DFT results

With DFT-r2SCAN, we obtain for CaY5Al4 in No. 123 a colour CIELAB (L*) of 81, a colour CIELAB (a*) of 0.00, a colour CIELAB (b*) of 2 and a colour CIELAB (C*) of 2.
With DFT-r2SCAN, we obtain for Ta3Nb2Al in No. 65 a colour CIELAB (L*) of 82, a colour CIELAB (a*) of -1, a colour CIELAB (b*) of 6 and a colour CIELAB (C*) of 6.
Calculations on YPdAg2 in No. 63 with DFT-r2SCAN yield a colour CIELAB (L*) of 78, a colour CIELAB (a*) of 1, a colour CIELAB (b*) of 8 and a colour CIELAB (C*) of 8.
Calculations on Zr5CuPb3 in No. 193 with DFT-r2SCAN yield a colour CIELAB (L*) of 75, a colour CIELAB (a*) of -2, a colour CIELAB (b*) of 2 and a colour CIELAB (C*) of 3.
With DFT-r2SCAN, we obtain for Ca2BiO4 in No. 55 a colour CIELAB (L*) of 47, a colour CIELAB (a*) of -3, a colour CIELAB (b*) of -8 and a colour CIELAB (C*) of 9.
With DFT-r2SCAN, we obtain for Hf4Co3Al16 in No. 123 a colour CIELAB (L*) of 78, a colour CIELAB (a*) of 2, a colour CIELAB (b*) of 3 and a colour CIELAB (C*) of 3.
With r2SCAN+rVV10, we obtain for Ca6Sn2NSe in No. 225 a colour CIELAB (L*) of 68, a colour CIELAB (a*) of -5, a colour CIELAB (b*) of 4 and a colour CIELAB (C*) of 6.
Calculations on SrNiRhAs2 in No. 129 with DFT-r2SCAN yield a colour CIELAB (L*) of 77, a colour CIELAB (a*) of -1, a colour CIELAB (b*) of 17 and a colour CIELAB (C*) of 17.
With DFT-r2SCAN, we obtain for SmNiZn in No. 189 a colour CIELAB (L*) of 80, a colour CIELAB (a*) of -2, a colour CIELAB (b*) of -1 and a colour CIELAB (C*) of 2.
With DFT-r2SCAN, we obtain for Mg5Bi in No. 59 a colour CIELAB (L*) of 91, a colour CIELAB (a*) of 0.00, a colour CIELAB (b*) of 1 and a colour CIELAB (C*) of 1.
Calculations on Pd12Al3Bi in No. 123 with DFT-r2SCAN yield a colour CIELAB (L*) of 83, a colour CIELAB (a*) of 0.00, a colour CIELAB (b*) of -1 and a colour CIELAB (C*) of 1.
Calculations on ordered YTe0.75S0.25 in No. 166 with r2SCAN+rVV10 yield a colour CIELAB (L*) of 61, a colour CIELAB (a*) of 20, a colour CIELAB (b*) of 21 and a colour CIELAB (C*) of 29.
Calculations on Y12Pd5In in No. 71 with DFT-r2SCAN yield a colour CIELAB (L*) of 79, a colour CIELAB (a*) of -1, a colour CIELAB (b*) of 5 and a colour CIELAB (C*) of 5.
Calculations on Nd3Ni6Ga2 in No. 229 with DFT-r2SCAN yield a colour CIELAB (L*) of 84, a colour CIELAB (a*) of 0.00, a colour CIELAB (b*) of 12 and a colour CIELAB (C*) of 12.
Calculations on Sc2ZrCo in No. 62 with DFT-r2SCAN yield a colour CIELAB (L*) of 78, a colour CIELAB (a*) of 1, a colour CIELAB (b*) of 1 and a colour CIELAB (C*) of 2.
Calculations on NiAgAl2 in No. 123 with DFT-r2SCAN yield a colour CIELAB (L*) of 78, a colour CIELAB (a*) of 1, a colour CIELAB (b*) of -4 and a colour CIELAB (C*) of 4.
Calculations on Rh4Zn3Si in No. 166 with DFT-r2SCAN yield a colour CIELAB (L*) of 76, a colour CIELAB (a*) of -1, a colour CIELAB (b*) of 0.00 and a colour CIELAB (C*) of 1.
With DFT-r2SCAN, we obtain for Sr2Ag3AuIn4 in P-4m2 a colour CIELAB (L*) of 88, a colour CIELAB (a*) of -2, a colour CIELAB (b*) of 11 and a colour CIELAB (C*) of 11.
Calculations on ordered Sr0.5Ca0.5Ag5 in No. 47 with DFT-r2SCAN yield a colour CIELAB (L*) of 93, a colour CIELAB (a*) of 0.00, a colour CIELAB (b*) of 5 and a colour CIELAB (C*) of 5.
Calculations on SrAu2InGa in No. 129 with DFT-r2SCAN yield a colour CIELAB (L*) of 87, a colour CIELAB (a*) of -1, a colour CIELAB (b*) of 4 and a colour CIELAB (C*) of 4.
With DFT-r2SCAN, we obtain for Sc2TaNbGe2 in No. 115 a colour CIELAB (L*) of 76, a colour CIELAB (a*) of 2, a colour CIELAB (b*) of 0.00 and a colour CIELAB (C*) of 2.
Calculations on Ag6Au in R-3m with DFT-r2SCAN yield a colour CIELAB (L*) of 98, a colour CIELAB (a*) of -5, a colour CIELAB (b*) of 11 and a colour CIELAB (C*) of 12.
With DFT-r2SCAN, we obtain for TiNb2Au in P4mm a colour CIELAB (L*) of 81, a colour CIELAB (a*) of 0.00, a colour CIELAB (b*) of 6 and a colour CIELAB (C*) of 6.
With DFT-r2SCAN, we obtain for YNi2Al3 in Cmcm a colour CIELAB (L*) of 73, a colour CIELAB (a*) of 1, a colour CIELAB (b*) of -1 and a colour CIELAB (C*) of 2.
Calculations on Sr2TlSi2 in No. 65 with DFT-r2SCAN yield a colour CIELAB (L*) of 66, a colour CIELAB (a*) of 3, a colour CIELAB (b*) of -8 and a colour CIELAB (C*) of 8.
Calculations on Ti2ReHg in No. 123 with DFT-r2SCAN yield a colour CIELAB (L*) of 75, a colour CIELAB (a*) of 2, a colour CIELAB (b*) of -6 and a colour CIELAB (C*) of 6.
With DFT-r2SCAN, we obtain for Ni5IrGa6 in No. 12 a colour CIELAB (L*) of 72, a colour CIELAB (a*) of 2, a colour CIELAB (b*) of -1 and a colour CIELAB (C*) of 2.
Calculations on CaCuGe in No. 194 with DFT-r2SCAN yield a colour CIELAB (L*) of 81, a colour CIELAB (a*) of -9, a colour CIELAB (b*) of 2 and a colour CIELAB (C*) of 10.
With DFT-r2SCAN, we obtain for Mg6PdPt in No. 166 a colour CIELAB (L*) of 76, a colour CIELAB (a*) of -2, a colour CIELAB (b*) of -15 and a colour CIELAB (C*) of 15.
Calculations on GaAl14Si in No. 38 with DFT-r2SCAN yield a colour CIELAB (L*) of 97, a colour CIELAB (a*) of 0.00, a colour CIELAB (b*) of 0.00 and a colour CIELAB (C*) of 0.00.
Calculations on ZrIr2In7 in No. 139 with DFT-r2SCAN yield a colour CIELAB (L*) of 77, a colour CIELAB (a*) of -2, a colour CIELAB (b*) of 2 and a colour CIELAB (C*) of 3.
Calculations on Fe6Ge2N in P4/mmm with DFT-r2SCAN yield a colour CIELAB (L*) of 79, a colour CIELAB (a*) of 2, a colour CIELAB (b*) of 1 and a colour CIELAB (C*) of 2.